Calculated properties

formula; system; functional; remark; energy barrier measured from the isolated adsorbed reactants [eV]
the reaction Al(CH3)2Cl* + CuI* → Al(CH3)2ClI* + Cu* on Al/Cu-terminated θ-CuAl2(101); -; RPBE//rev-vdW-DF2; "only an estimate, as no saddle converged; further bonds break past the saddle"; 0.62
surface reaction CH3C(CH2)(CH3)NH2* + O* ⟶ CH3C(CH)(CH3)NH2* + OH* on the W(110) slab; -; rev-vdW-DF2; this method missed its lab check; 1.32
formation of Al(CH3CH(CH2)CH3)2F* and RuF4* from Al(CH3CH(CH2)CH3)2* and RuF5* on the Al/Ru termination of RuAl(110); -; RPBE//rev-vdW-DF2; a lower minimum lies just before the saddle; 0.26
reaction Rh(CH2CHCHCH2)(Cp)* + O* → Rh(CH2CHCHCH2)* + cyclo[CH(O)CHCHCHCH]* on Rh(111) precovered with 10.2 O per nm²; simulation cell of 1.57 nm² in the surface plane; rev-vdW-DF2; "this method missed its lab check on clean surfaces' barriers; an adsorbate's ring lies on the surface, and has nearly left its metal; the barrier may be too high, as the path starts above the reactants' lowest state; the barrier may be too low, as DFT didn't follow the whole path; DFT didn't follow the whole path"; 1.81
the reaction Ir(EtCp)(cod)* + O* → Ir(cyclo[CCH2CH2CHCHCH2CH2CH])(EtCp)* + OH* on Ir(211); cod: 1,5-cyclooctadiene; RPBE//rev-vdW-DF2; "an adsorbate's ring lies on the surface, and has nearly left its metal; the barrier may be far too high, as the path may not begin at the reactant's lowest pose"; 1.24
reaction Ru(C2H5)Cp(CO)2* + O* → Ru(cyclo[CCHCHCHCH])(C2H5)(CO)2* + OH* on Ru(10-15) precovered with 5.9 O per nm²; simulation cell of 1.69 nm² in the surface plane; optB88-vdW//rev-vdW-DF2; "the same calculation in rev-vdW-DF2 missed its lab check on clean surfaces' barriers; the layer rearranges into a higher form than its reference, and a lower one may exist; the barrier may be far too high, as the path may not begin at the reactant's lowest pose; the search may have missed a lower arrangement of the layer"; 1.97
the reaction Al(CH3)2* + ZrI4* → Al(CH3)2I* + ZrI3* on Al-terminated D023-ZrAl3(110); -; r2SCAN+rVV10//rev-vdW-DF2; "the same calculation in rev-vdW-DF2 missed its lab check; close to its periodic image, so may depend on the cell's size; only an estimate, as no saddle converged"; 0.60
MoO2Br2* + Al* → MoO2Br* + AlBr* on Mo(321) (5.4 Al/nm² precoverage); simulation cell of 1.11 nm² in the surface plane; RPBE//rev-vdW-DF2; it may split as it lands; 0.28
reaction HfCp2(NH)Cl* + H* → HfCp2(NH)* + HCl* on Hf/N-terminated HfN(100); -; RPBE//rev-vdW-DF2; "the barrier may be far too high, as the path may not begin at the reactant's lowest pose; the path's real top is probably higher; probably too high; only an estimate, as no saddle converged; a reactant or product has no intact minimum"; 2.47
surface step TiF4* + H* → TiF3* + HF* on Si-terminated C54-TiSi2(111) with 17.6 H per nm² already adsorbed; simulation cell of 1.36 nm² in the surface plane; RPBE//rev-vdW-DF2; "the surface itself rearranges; the layer has a lower arrangement that the search missed; the barrier may be too high, as the path starts above the reactants' lowest state; the layer rearranges into a higher form than its reference, and a lower one may exist; the search may have missed a lower arrangement of the layer; may include a further rebuilding of the surface; a lower path, on which other bonds change too, may exist; the barrier may be too low, as DFT didn't follow the whole path"; 3.16
Si3H8* + F* → SiH3SiH2SiH2* + HF* step on the (110) facet of tetragonal-phase MoSi2 with Mo/Si termination; -; optB88-vdW//rev-vdW-DF2; "the same calculation in rev-vdW-DF2 missed its lab check; an adsorbate has partly split"; 1.27
the reaction NH3* + O* → NH2* + OH* on Al/Cu-terminated η2-CuAl(001) (axes b < c < a); -; rev-vdW-DF2; "this method missed its lab check; a lower minimum lies just before the saddle; the top lies below the separated reactants or products"; -0.06
step in which adsorbed Al(C2H5)3Cl and adsorbed NiCl react to give adsorbed Al(C2H5)2Cl and adsorbed Ni(C2H5)Cl on Al-terminated NiAl(100); -; r2SCAN+rVV10//rev-vdW-DF2; "the same calculation in rev-vdW-DF2 missed its lab check; the saddle is only one stage's, and another may be higher; DFT didn't follow the whole path"; 0.45
surface reaction CH3C(CH)O* + O* ⟶ CH3C(C)O* + OH* on the Pt(111) slab; -; RPBE//rev-vdW-DF2; a lower path, on which other bonds change too, may exist; 1.42